{"compound": "P63/mmc Tb(0001) on Fm-3m TbTe(100)", "method": "r2SCAN+rVV10", "interfacial work of separation [J/m2]": 1.65, "shortest film–substrate distance [Å]": 3.13, "Φ(film) − Φ(substrate) [eV]": 0.0712}
{"compound": "orthorhombic CaTiO₃(100)/cubic Y₂O₃(110) interface", "method": "r2SCAN+rVV10", "interfacial work of separation [J/m2]": 1.35, "shortest film–substrate distance [Å]": 2.26, "interface dipole [eV]": 0.440}
{"compound": "fcc Au(110)/cubic CsPbBr₃(110) interface, lattice match 2", "method": "r2SCAN+rVV10", "remark": "this method failed a lab check: work of separation", "interfacial work of separation [J/m2]": 0.576}
{"compound": "rock-salt LiH(100)/cubic CdTe(100) interface", "method": "r2SCAN+rVV10", "interfacial work of separation [J/m2]": 0.371, "shortest film–substrate distance [Å]": 1.98, "interface dipole [eV]": -1.12}
{"compound": "C15 NdPt₂(111)/hexagonal AlN(11-20) interface", "method": "r2SCAN+rVV10", "remark": "this method failed a lab check: work of separation", "interfacial work of separation [J/m2]": 2.12}
{"compound": "monoclinic Al₂O₃(100)/grossite CaAl₄O₇(100) interface", "method": "r2SCAN+rVV10", "interfacial work of separation [J/m2]": 0.826, "shortest film–substrate distance [Å]": 1.89, "interface dipole [eV]": 0.970}
{"compound": "C15 NdMg₂(111)/hexagonal K₃Sb(10-10) interface, lattice match 2", "method": "r2SCAN+rVV10", "remark": "this method failed a lab check: work of separation", "interfacial work of separation [J/m2]": 0.730}
{"compound": "W(110)/BeO(11−20)", "method": "r2SCAN+rVV10", "remark": "this method failed a lab check: a work of adhesion's change between two substrates", "interfacial work of separation [J/m2]": 1.23, "Wad (capped at 2γ_metal) [J/m2]": 1.23, "angle of contact [°]": 133}
{"compound": "antiperovskite Ti₃AlN(100)/cubic BaSnO₃(100) interface", "method": "r2SCAN+rVV10", "remark": "this method failed a lab check: work of separation", "interfacial work of separation [J/m2]": 3.22}
{"compound": "NaTl-type LiGa(110)/rock-salt LiI(100) interface", "method": "r2SCAN+rVV10", "remark": "this method failed a lab check: work of separation", "interfacial work of separation [J/m2]": 0.340}
{"compound": "L21 Co₂FeAl(110)/cubic BP(110) interface", "method": "r2SCAN+rVV10", "remark": "this method failed a lab check: work of separation", "interfacial work of separation [J/m2]": 2.94}
{"compound": "tetragonal SrNb₄O₆(001)/β-Mo₂N(001) interface", "method": "r2SCAN+rVV10", "interfacial work of separation [J/m2]": 3.01, "shortest film–substrate distance [Å]": 2.10, "Φ(film) − Φ(substrate) [eV]": -0.565}